DFT results

Within DFT (r2SCAN), Y6Mg23Au [Fm-3m] is found to have a minimum Y–Au interatomic distance of 2.88 Å and a shortest Mg–Mg bond length of 2.93 Å.

PdNi₁₅Ge₄ [P4/mmm, No. 123] was studied in DFT (r2SCAN), where its minimum Ni–Ge interatomic distance equals 2.47 Å, its shortest Ni–Ni bond length equals 2.49 Å and its minimum Ni–Pd interatomic distance equals 2.51 Å.

AcCsTe₄ [P4/nbm, No. 125] was studied in r2SCAN+rVV10, where its shortest Te–Te bond length equals 2.79 Å, its minimum Ac–Te interatomic distance equals 3.42 Å and its minimum Cs–Te interatomic distance equals 3.93 Å.

Within DFT (r2SCAN), Zn₈SrBa₃ [P3m1, No. 156] is found to have a shortest Zn–Zn bond length of 2.63 Å, a minimum Sr–Zn interatomic distance of 3.30 Å and a minimum Ba–Zn interatomic distance of 3.34 Å.

Within DFT (r2SCAN), Al₂CrTa₃C [Fd3̄m, No. 227] is found to have a minimum Ta–C interatomic distance of 2.21 Å and a minimum Cr–Al interatomic distance of 2.54 Å.

PdYbO₃ [Cmcm, No. 63] was studied in DFT (r2SCAN), where its minimum Pd–O interatomic distance equals 1.98 Å and its minimum Yb–O interatomic distance equals 2.26 Å.

PuMgLi₂O₄ [I4̄m2, No. 119] was studied in r2SCAN+U, where its minimum Mg–O interatomic distance equals 2.08 Å, its minimum Pu–O interatomic distance equals 2.18 Å and its minimum Li–O interatomic distance equals 2.22 Å.

Tl₂K₄S₅ [P1̄, No. 2] was studied in r2SCAN+rVV10, where its minimum Tl–S interatomic distance equals 2.43 Å and its minimum K–S interatomic distance equals 3.01 Å.

Within r2SCAN+rVV10, Rb2KGeBr5 [Cmc21] is found to have a minimum Ge–Br interatomic distance of 2.50 Å, a minimum K–Br interatomic distance of 3.16 Å and a minimum Rb–Br interatomic distance of 3.38 Å.

Na₃C₂O₆ [Pnnm, No. 58] was studied in DFT (r2SCAN), where its minimum C–O interatomic distance equals 1.28 Å and its minimum Na–O interatomic distance equals 2.30 Å.

Within DFT (r2SCAN), tetragonal WCaSr₂O₆ is found to have a minimum W–O interatomic distance of 1.92 Å, a minimum Ca–O interatomic distance of 2.25 Å and a minimum Sr–O interatomic distance of 2.59 Å.

PtOsLa₂P₂O₂ [P4̄m2, No. 115] was studied in DFT (r2SCAN), where its minimum La–O interatomic distance equals 2.36 Å, its minimum Os–P interatomic distance equals 2.39 Å and its minimum Pt–P interatomic distance equals 2.39 Å.

InGdPo₂ [R3̄m, No. 166] was studied in r2SCAN+rVV10, where its minimum Gd–Po interatomic distance equals 3.20 Å and its minimum In–Po interatomic distance equals 3.42 Å.

Mg₄CaBa₅ [P4/mmm, No. 123] was studied in DFT (r2SCAN), where its minimum Ba–Mg interatomic distance equals 3.76 Å and its minimum Ba–Ca interatomic distance equals 4.25 Å.

RuHg₂F₆ [C2/m, No. 12] was studied in r2SCAN+rVV10, where its minimum Ru–F interatomic distance equals 1.88 Å and its shortest Hg–Hg bond length equals 2.73 Å.

Within DFT (r2SCAN), WIr3Ga2 [P4/mmm] is found to have a minimum Ir–Ga interatomic distance of 2.61 Å and a minimum W–Ir interatomic distance of 2.74 Å.